DFT results

formula & symmetry & theory & formation enthalpy [eV per atom] \\
\hline
HfSnS3Te & P3m1 & RPA@r²SCAN & -1.02 \\